| formula | space group | case | functional | remark | result |
|---|---|---|---|---|---|
| V3PN | No. 63 | monocrystalline with (011) top facet, current flow in the plane of that facet and normal to [100], zero surface specularity | r2SCAN + a Boltzmann size-effect model | not checked against measurements; its bulk resistivity comes from a calculation that missed its lab check; the mean free path is too short for Boltzmann transport to be reliable | thin-film resistivity at 295 K and 5 nm thickness 93.7 μΩ·cm; thin-film resistivity at 295 K and 10 nm thickness 85.6 μΩ·cm; thin-film resistivity at 295 K and 20 nm thickness 81.9 μΩ·cm |
| the gas-phase dissociative ionization e⁻ + RuEt(CO) → Ru(CO)⁺ + C2H5 + 2 e⁻ | - | - | B2GP-PLYP-D3(BJ)//ωB97X-D3(BJ) | not checked against measurements | thermochemical onset at 0 K 10.19 eV |
| aqueous conversion of [Ti(C6H6NO6)(OH)(H2O)] (distorted octahedral, singlet, ligand bound by 1 amine N and 3 carboxyl O) to [Ti(C6H6NO6)(OH)(H2O)2] (pentagonal bipyramidal, singlet, ligand bound by 1 amine N and 3 carboxyl O) | - | balanced by liquid water; ligand, in any protonation state: nitrilotriacetate | r2SCAN-D4/SMD//B3LYP-D4 with no outer waters | not checked against measurements | change in standard Gibbs free energy at 25 °C 14.0 kJ/mol |
| gas-phase oxidative addition Ru(C2H5)Cp(CO) + CH3OH → RuH(C2H5)(CH3O)Cp(CO) | - | - | ωB97M-V//ωB97X-D3(BJ) | - | κ_Eckart (highest TS, 100 °C) 1.9; κ_Eckart (highest TS, 200 °C) 1.5; κ_Eckart (highest TS, 300 °C) 1.3; κ_Eckart (highest TS, 400 °C) 1.2 |
| [Mg(H2O)6]2+ = [Mg(OH)(H2O)5]+ + H+ (aqueous) | - | - | r2SCAN-D4/SMD//B3LYP-D4 with no outer waters and a literature proton hydration energy | the same calculation in ωB97M-V/SMD missed its lab check; the method's mean absolute error on like measurements is 4.0 log units | −log K_a at 25 °C 11.8 |
| excess Ge atom in non-crystalline SiO2 | - | charge +1 e, most stable site in each amorphous cell, cell-averaged | r²SCAN | this method missed its lab check; a learned potential made the glass | nearest-neighbor distance of Ge 2.15 Å |
| amorphous Al2O3 with 7.2 F per nm² | - | surface Al atom (bonded to 3 O and F, and to Cl of the adsorbate; 3.0 Å below the adsorbate-free surface's top heavy atom) beside intact adsorbed TiCl4, coverage 0.90 per nm² | PBEsol ΔSCF on r2SCAN+rVV10 geometries | its lab check passed, but had no case like this; one small patch, and a learned potential made the glass; the surface is metastable, as it has a lower form; partly dissociated, with a bond stretched by over 18%; its calibration, in a metal, may not carry over; a bond of the surface opens | Al 2p3/2 XPS peak position on a binding-energy scale zeroed at the adsorbate-free surface's vacuum level and calibrated with one measured line 80.85 eV |
| InGaZnO4 in a low-density amorphous state at 4.75 g/cm³ | - | O atom (bonded to 2 In, 1 Ga and 1 Zn; 2.74 Å from the defect) at an O vacancy holding one H (charge +1; as H on metal; the missing O was bonded to 1 In and 3 Zn; nearest metals Zn at 1.9 Å, In at 1.9 Å, Zn at 2.0 Å, Zn at 3.1 Å and Zn at 3.2 Å) | r²SCAN | not checked against measurements; a learned potential made the glass; without the cell's charged background, about 0.2 eV higher per unit of positive charge; with the core hole its sign may differ | O 1s XPS binding energy shift (initial-state approximation) referenced to the mean of all O sites in the defect-free film 0.12 eV; initial-state O 1s core-level binding energy shift relative to the same atom in the defect-free structure -0.22 eV |
| homogeneous gas reaction in which SiCl4 and AlH(CH3)2 swap ligands to yield SiHCl3 and Al(CH3)2Cl | - | - | CCSD(T)//ωB97X-D3(BJ) | not checked against measurements | enthalpy of reaction at 298 K -88.0 kJ/mol |
| the gas-phase dissociative electron attachment e⁻ + MgBr → Mg + Br⁻ | - | - | B2GP-PLYP-D3(BJ)//ωB97X-D3(BJ) | not checked against measurements | thermochemical onset at 0 K -0.57 eV |
| H transfer from adsorbed N2H4 to adsorbed acac, giving Hacac* + NH2NH*, on Rh(211) | - | Hacac: acetylacetone (enol), acac: acetylacetonate | rev-vdW-DF2 | - | d(N–H) at the transition state for the bond being cleaved 1.56 Å; O-H bond length in the transition state (forming bond) 1.07 Å; rigid-slab imaginary frequency at the first-order saddle point, given as a positive number 177 cm⁻¹; net Bader charge of the adsorbate at the transition state -0.54 e; zero-point energy correction to the forward activation energy -0.08 eV |
| lone V atom on a substrate-free pristine 1H-WS2 single layer | - | relaxed adsorption geometry | r2SCAN+rVV10 | - | Bader partial charge of vanadium 0.98 e; Hirshfeld moment on V 3.27 μ_B; total magnetic moment 5 μ_B; closest V–S distance 2.31 Å; closest V–W distance 2.87 Å |
| (Ca, Ti)-codoped w-AlN with Ca on 16.7% and Ti on 16.7% of cation sites | - | (0001) film, in-plane biaxial strain 0%, a single quasi-random Al32Ca8Ti8N48 configuration | GGA-PBEsol | the same calculation in r2SCAN+rVV10 missed its lab check | ε_∞,⊥ 5.66; electronic contribution-only relative permittivity ε_∞,33, 3 ∥ c 5.90 |
| aqueous cleavage of the Al-N bond of [Al(OH)3-NH2]⁻ (a cluster model of AlN in an alkali) by acid hydrolysis with H3O⁺ | - | 1 M etchant, +3 explicit H2O, hydrolytic cleavage | ωB97M-V/C-PCM//B3LYP-D4 | this method missed its lab check; the metal has fewer neighbors than in many solids, so may react far more easily than its film; the metal may hold too few waters; ωB97M-V's barriers on metals are below measured ones | free energy of activation ΔG_act (25 °C, max. rise from reactants or any prior minimum) 24.6 kJ/mol; common logarithm of the transition-state theory (TST) rate per bond per second in 1 molar etchant at 25 °C 8.5 |
| uncovered (111) face of iridium | - | O atom (bonded to H, and to 2 Ir of the surface) of intact adsorbed OH, 0.98 nm⁻² coverage | PBEsol ΔSCF on r2SCAN+rVV10 geometries | not checked against measurements | O 1s binding energy shift relative to O bonded to 2 H in gas-phase H2O, with the work function of the adsorbate-free surface added -3.40 eV |
| GaN | No. 186 | Se_N at the perfect basal screw dislocation, Burgers vector 1/3⟨11-20⟩, line along ⟨11-20⟩, core structure: shuffle set, in the middle of a six-membered ring, one defect per 12.7 Å of line | dielectric-dependent r2SCAN hybrid on r2SCAN geometries | the same calculation in r2SCAN missed its lab check in Si | segregation energy to the dislocation for charge state +1, sign chosen so that positive means attraction 1.20 eV |
| coherently strained Ru on Ag(110) | - | 1 ML | r2SCAN+rVV10 | - | Φ 4.22 eV; min. distance, first deposited layer to substrate silver atoms 2.76 Å; QTAIM (Bader) charge per atom of the first layer 0.09 e; top-layer spin magnetic moment per atom (Hirshfeld, absolute value) 2.42 μ_B; d-band center of the top layer relative to the Fermi level -1.18 eV |
| fifth transition state in the aqueous cleavage of the Si-O bond of SiF3-OAs(OH)2 (a cluster model of arsenic-doped oxide) by HF2⁻ | - | 3 further explicit waters, etchant at 1 mol/L, associative path; at this point: 3 H transfers | ωB97M-V/SMD//B3LYP-D4 | - | Wiberg bond index (WBI) for the Si-O bond to the departing group 0.53; partial charge on the central Si from IAO population analysis 1.96 e; partial charge on the leaving oxygen from intrinsic atomic orbital analysis -0.91 e |
| Ta2Si | No. 140 | exactly stoichiometric | RPBE + transition-state theory with r2SCAN vibrations | the same calculation in r2SCAN missed its lab check on diffusion in compounds; a lower path may exist | activation energy for net-transport (non-tracer) diffusion of Si along the c axis at 300 °C 3.71 eV; log10 of the mass-transport (non-tracer) diffusion coefficient of Si along the c axis in cm²/s at 100 °C -50.5; log10 of the mass-transport (non-tracer) diffusion coefficient of Si along the c axis in cm²/s at 300 °C -33.0; log10 of the mass-transport (non-tracer) diffusion coefficient of Si along the c axis in cm²/s at 400 °C -28.1 |
| gas-phase reaction SiH3(SH) → SiH2 + H2S | - | - | PBE0-D3(BJ) | - | imaginary frequency of the transition state (absolute value) 704 cm⁻¹; r‡(Si···H), breaking 1.707 Å; r‡(Si···S), breaking 2.498 Å; forming S-H bond length in the transition state 1.548 Å |
| ordered Ga0.125Al0.875N | No. 8 | Al-site C, ordered compound, not a random alloy, Wyckoff site 4b, 4 × N at d_avg = 1.89 Å | r2SCAN with HSE06 band edges | such peaks were too low in GaN; this method missed its lab check on levels | emission peak energy for radiative hole capture in charge state 0 2.61 eV |
| Si(100)-(2×1):Cl with Cl–Si–Si–Cl dimers | - | C atom (in C3H6O; bonded to O and 2 C, and to Si of the surface) of reacted acetone (inserted into a surface Si-Si bond), 0.85 nm⁻² coverage | r2SCAN on r2SCAN+rVV10 geometries | other products may be lower | ground-state partial charge on C from Bader analysis -0.16 e; Bader charge of C with the core hole (hole charge included) -0.85 e; core-hole-induced increase in the adsorbate's Bader electron count (overestimates CT) 0.40 |
| gaseous tris(acetylacetonato)cobalt (Co(acac)3) | - | Co atom (bonded to 6 O), isolated gas-phase molecule | r2SCAN on r2SCAN+rVV10 geometries | - | ground-state partial charge on Co from Bader analysis 1.45 e; Bader charge of Co with the core hole (hole charge included) 1.23 e |
| clean (110) facet of W | - | (cyclopentadienyl)tris(dimethylamido)hafnium adsorbed on a full inhibitor layer of pyrrole (bound by pyrrole → C4H4N* + ½ H2; 4.7 per nm²), 1.48 nm² slab cell, gas phase at 10 Pa | transition-state theory on optB88-vdW//r2SCAN+rVV10 | not checked against measurements; with estimated vibrations | log10 θ_eq of the intact molecule at 250 °C, neglecting reactions -3.9 |